DFT results

formula & space group & system & method & remark & result \\
\hline
gas-phase dissociation Hf(OEt) → Hf + OEt & - & - & B2GP-PLYP-D3(BJ)//ωB97X-D3(BJ) & not checked against measurements; an atom's spin-orbit lowering may be too small; a structure keeps a stray imaginary mode & bond strength (BDE, 0 K) 5.31 eV \\
TS1 of Si(NHSiH$_3$)$_2$(OH)-NHSiH$_3$ + H2O (silicon nitride cluster model, Si–N cleavage, NH$_3$-assisted, aq.) & - & 3 further explicit waters, etchant at 1 mol/L, associative path; at this point: Si-O forms & ωB97M-V/SMD//B3LYP-D4 & - & Si-N Wiberg bond order (bond to the leaving group) 0.76; intrinsic atomic orbital (IAO) charge on the Si center 1.75 e; leaving N atom charge (IAO) -1.18 e; WBI(Si–O, forming) 0.20 \\
amorphous In-Ga oxide (In:Ga = 1:1) & - & O atom (of a hydroxyl; neighbours In at 2.26 Å (which has 6 O), In at 2.28 Å (5 O), In at 2.33 Å (6 O); H at 0.980 Å; 0.98 Å from the defect) at interstitial H (charge +1; as a hydroxyl; nearest metals In at 2.7 Å, In at 2.7 Å, Ga at 2.8 Å, In at 2.8 Å and In at 2.9 Å), 1 eV broadening, energy scale calibrated to ZnO's measured peak & r²SCAN with half a core hole & such values missed their lab check; a learned potential made the glass; includes a lasting rearrangement of the glass & O K-edge absorption onset at a cross section of 0.25 Mb 533.41 eV; O K-edge XAS intensity-weighted average energy (IWAE, 528–548 eV) 539.59 eV; O K-edge NEXAFS peak position (1st of 2) 534.9 eV; energy of the 2nd of 2 peaks in the O K-edge XANES 540.2 eV \\
N at the Cu(111)/β-Si$_3$N$_4$(0001) coincidence interface & - & solute coverage 1 atom per 0.50 nm², 9:1 coincidence cell, 0° rotation, Si$_3$N$_4$ strained -0.3% and -0.3% & DFT (PBEsol) & the same calculation in r2SCAN missed its lab check; an idealized interface, with no sites tried inside the Si3N4; the conductor would break within itself first; the fracture surfaces are metastable & Δ(2γ_int) per solute atom in the Rice-Wang model, solute on the Cu fracture surface (negative = embrittling) 0.35 eV \\
SiOCH model surface of methylated a-SiO$_2$ (2.8 Si-CH$_3$/nm², 1.4 OH/nm²) & - & reaction Ru(tmm)(CO)3 → Ru(tmm)(CO)2* + CO (Ru(tmm)(CO)3 = tricarbonyl(trimethylenemethane)ruthenium), at a gas pressure of 10 Pa, in a 1.45 nm² simulation cell & transition-state theory on optB88-vdW//r²SCAN+rVV10 & r2SCAN+rVV10 missed its lab check on sticking probabilities; one patch of a glass that a learned potential made; the slab may have a lower form; with estimated vibrations & lg(k/s⁻¹) for the reaction starting from the adsorbed state, 250 °C -3.4 \\
outdiffusion of atomic fluorine at the aluminum/scandium-terminated Al$_3$Sc(111) surface & - & 1.1 F/nm², most stable site at 2.15–4.3 Å depth → most stable site at depth ≤ 2.15 Å & rev-vdW-DF2 & not checked against measurements & ZPE-uncorrected overall barrier 0.13 eV; zero-point energy correction to the barrier -0.01 eV; preexponential factor A at 300 °C 3.7e+12 s⁻¹ \\
gaseous In(OEt) & - & name: ethoxoindium & binary-encounter-Bethe (BEB) theory on Hartree-Fock orbitals with an ωB97M-V threshold & not checked against measurements & σ$_{max}$ (total electron-impact ionization) 11.2 Å²; electron energy at the ionization cross section maximum 78 eV \\
Ce-doped polar orthorhombic ZrO$_2$ (Pca2₁) with Ce on 6.25% of cation sites & - & Zr$_{30}$Ce$_2$O$_{64}$ SQS (one configuration), (001) film strained biaxially by -3%, collective polarization reversal with role reversal of polar and spacer layers & r²SCAN+rVV10 & not checked against measurements & polarisation switching barrier 35.4 meV per formula unit; end-point energy difference of the switching path (final minus initial) at fixed dopant arrangement 0.0 meV per formula unit; ½ΔP on switching, c-axis component 60.6 μC/cm2 \\
O atom transfer from adsorbed CH$_3$O to the Si-terminated TaSi$_2$(10$\bar{1}$2) surface, leaving CH$_3$* & - & - & harmonic transition-state theory on r²SCAN+rVV10//rev-vdW-DF2 & the same calculation in rev-vdW-DF2 missed its lab check on barriers; the surface itself rearranges; a structure isn't fully relaxed & log10 of the backward rate constant in site⁻¹ s⁻¹ at 300 °C and unit coverages -9.7 \\
wurtzite zinc oxide & No. 186 & V$_{O}$ defect, charge +1, spin 1/2, about C3v symmetry, nucleus: Zn with 4 O at 1.96 to 1.97 Å, 3.25 Å from the atom with the most spin & HSE06 hybrid DFT & this charge is never the stable one; the isotropic part lacks core polarization & isotropic part of the zinc-67 hyperfine coupling -4.61 MHz; axial component (A∥ − A$_{iso}$)/2 of the ⁶⁷Zn hyperfine tensor 0.10 MHz \\
clean ruthenium (0001) surface & - & reaction MoO2Cl2 → MoO2Cl* + Cl* at a full inhibitor layer of butylphosphonic acid (bound by BuPO3H2 → PC4H10O3* + ½ H2; 5.7 per nm²), less one molecule per cell,, 1.57 nm² supercell & optB88-vdW//r²SCAN+rVV10 & not checked against measurements; from a constrained structure, not a true saddle; the reference layer relaxed to a lower form & apparent barrier (transition state vs. separated reactants) -1.80 eV; reaction barrier from the adsorbed state 0.26 eV \\
TiN(001)/m-HfO$_2$(010)/TiN(001) (+3.7 O/nm²) & - & N atom (bonded to 5 Ti at 2.02 to 2.13 Å; 2.7 Å from the defect's centre; 2.3 Å into the electrode from the electrode's outer plane) at Si on Ti's site (0.4 Å outside the electrode's outer plane) in a stack & r2SCAN meta-GGA & one small model of the interface & ground-state net Bader charge on the nitrogen atom -1.71 e \\
atomic F adsorbed on AlN(0001), with NH2 on three in four of the top Al atoms and NH3 on the rest & - & coverage 1.00 per nm² & RPBE-D3//r²SCAN+rVV10 & not checked against measurements; the slab has an unscreened polarization field & E$_{ad}$ (negative values indicate attraction to the surface) -2.36 eV; adsorption energy referenced to half a gas-phase F$_2$ molecule -1.38 eV \\
Ge-H bond cleavage in GeH(SiH$_3$)(OH)-H (a cluster model of SiGe) by F⁻ in aqueous solution & - & explicit solvation by 3 further H2O, 1 mol dm⁻³ etchant, associative mechanism as an alternative to the lowest route found & PBE0-D3(BJ)/SMD//B3LYP-D4 & this method missed its lab check; rough, as a constrained structure stands in for a saddle; ωB97M-V's barriers for Ge and SiGe are far above those from measured etch rates & Δ‡G at 25 °C (greatest increase from the reactants or any preceding local minimum) 139.8 kJ mol⁻¹ \\
clean iridium (111) surface & - & MoCl5 adsorbed, 1.02 nm² supercell & rev-vdW-DF2//r²SCAN+rVV10 & this method missed its lab check on desorption & adsorption energy for molecular (undissociated) adsorption, negative if favourable -3.47 eV \\
Cl/Ag(111) with 13.9 Cl atoms nm⁻² adsorbed on the originally clean surface & - & removal of one surface atom as Ag(g), 0.86 nm² surface cell & rev-vdW-DF2//r²SCAN+rVV10 & not checked against measurements; a rebuilt layer, which a real surface needn't reach; an upper bound & removal energy at the easiest site found, with any ligands taken from the surface 2.91 eV \\
Ruddlesden-Popper-type Sr$_3$Ti$_2$O$_7$ with tin substituting for 2 of the titanium atoms in 2 formula units & - & lowest arrangement found, stress-free, space group P21/m, the ideal Ruddlesden-Popper cell's axes a ≤ b & PBEsol on r²SCAN+rVV10 geometries & not checked against measurements & mean Z*$_{aa}$(Ti) 5.91 e; ⟨Z*$_{bb}$⟩ of Ti 5.91 e; site-averaged BEC of Ti along c 5.50 e; mean Z*$_{aa}$(O) -2.61 e; ⟨Z*$_{bb}$⟩ of O -2.61 e; site-averaged BEC of O along c -2.51 e \\
gas-phase reaction WFCl5 → WCl5 + F & - & - & CCSD(T)//PBE0-D3(BJ) & spin-orbit coupling is treated only roughly & bond dissociation enthalpy (BDE) at 298 K 358.8 kJ mol⁻¹ \\
bare Mo(110) & - & reaction Ru(EtCp)2 → Ru(EtCp)* + EtCp* (Ru(EtCp)2 = bis(ethylcyclopentadienyl)ruthenium) at a full inhibitor layer of butanal (bound by butanal → C4H7O* + ½ H2; 5.9 per nm²), 1.54 nm² cell, gas at 10 Pa & transition-state theory on r²SCAN+rVV10 & not checked against measurements; a structure isn't fully relaxed; from a constrained structure, not a true saddle; with estimated vibrations & log10 of the forward prefactor in s⁻¹ at 250 °C, with the adsorbed state as the initial state 12.9; lg(k/s⁻¹) for the reaction starting from the adsorbed state, 250 °C -68.8 \\
the reaction Rh(C2H4)2Cp(g) + Al(CH3)3(g) + 20/17 H2(g) → RhAl(s) + 19/17 CpH(g) + 2 C2H4(g) + 41/17 CH4(g) & - & - & r²SCAN+rVV10//rev-vdW-DF2 & this method missed its lab check, putting depositions too far uphill & electronic energy change of the reaction, ΔE -3.22 eV; Δ$_r$G at 200 °C, p$_i$ = 1 bar for every gas -4.47 eV; Δ$_r$G at 300 °C, p$_i$ = 1 bar for every gas -4.75 eV; Δ$_r$G at 400 °C, p$_i$ = 1 bar for every gas -5.01 eV \\
free pair of neutral aluminum and krypton atoms & - & head-on impact, CM-frame energies, lowest electronic state obtained & scalar-relativistic MP2 & not checked against measurements & distance of closest approach at 1 eV 2.355 Å; distance of closest approach at 3 eV 1.996 Å; distance of closest approach at 10 eV 1.636 Å; distance of closest approach at 30 eV 1.332 Å; distance of closest approach at 100 eV 0.994 Å; distance of closest approach at 300 eV 0.722 Å \\
gas-phase reaction Hdmap → CH3N(CH2)CH3 + CH3CHOH & - & Hdmap: 1-dimethylamino-2-propanol & a collision-limit estimate on CCSD(T)//PBE0-D3(BJ) with Lindemann falloff & not checked against measurements & log10(k$_{max}$ / s⁻¹) at 300 °C in 100 Pa N$_2$, with k$_{max}$ an upper bound on the rate constant -9.8 \\
hydroxylated monoclinic HfO2(-111), with 2.3 terminal OH and 2.3 bridging OH per nm² & - & C atom (bonded to H, O and C, and to O of the surface) of intact adsorbed butanal, coverage 0.76 per nm² & HSE06 ΔSCF on r²SCAN+rVV10 geometries & its lab check passed, but had no case like this; a bond of the surface opens & C 1s XPS binding energy referred to the vacuum level of the surface before adsorption and calibrated to a single measured peak 292.35 eV \\
gas-phase dissociative electron attachment e⁻ + TiEtCl → TiCl⁻ + C2H5 & - & - & r²SCAN-D4//ωB97X-D3(BJ) & not checked against measurements & thermochemical onset at 0 K 1.54 eV \\